compound; space group; system; functional; remark; result
BiCuZn; Cmcm, No. 63; sheet, 1 monolayer; HSE06+D3(BJ); -; calculated band gap 0.00 eV
Au4Pt5; I4/mmm, No. 139; (100) facet, slab thickness = 8.5 Å; LDA; -; density of states within about 0.2 eV of the Fermi energy 1.202 states/eV per atom
Hf6N2O; P-31m; neutral Hf vacancy, 27-atom cell; r2SCAN+SOC; -; density of states within about 0.4 eV of the Fermi energy 0.574 states/eV per atom
AuInSn; F-43m, No. 216; neutral In-on-Au antisite defect (In_Au), pure-element reservoirs, 24-atom supercell; SevenNet-0 (machine-learned potential); -; E_f 0.78 eV
AuCuIrNi5; Immm, No. 71; -; v2-sregTM; doubtful; "density of states within about 0.4 eV of the Fermi energy 1.185 states/eV per atom; spin polarisation near the Fermi level -30.52 %; highest spin magnetic moment among all atomic sites 0.490 μ_B"
L12 titanium trialuminide; Pm-3m, No. 221; Cd-on-Ti substitution (Cd_Ti), x_Cd = 25%; LDA; -; density of states within about 0.4 eV of the Fermi energy 0.463 states/eV per atom
selenium (Se); Cmcm, No. 63; (110) facet, slab thickness = 8.7 Å; HSEsol; doubtful; density of states within about 0.2 eV of the Fermi energy 0.318 states/eV per atom
SSb2Y3; P-3m1, No. 164; (10-10) facet, slab thickness = 3.6 Å; r2SCAN; -; density of states within about 0.2 eV of the Fermi energy 0.836 states/eV per atom
Pb3S2Se; Immm; (001) surface, 12.7 Å film; SG4; -; E_vac − E_VBM 4.35 eV
Al2GaN2P; P3m1, No. 156; (11-20) facet, slab thickness = 10.0 Å; HSE06; -; E_vac − E_VBM 4.90 eV
CdZnIn4O8; C2/m; neutral O vacancy (next to 3 In and 1 Zn), 28-atom cell, from the pure elements; PBEsol; -; E_f 3.41 eV
CrTe4Ti2; C2/m, No. 12; (110) facet, slab thickness = 3.6 Å; TASK; -; net spin moment 0.86 μ_B/atom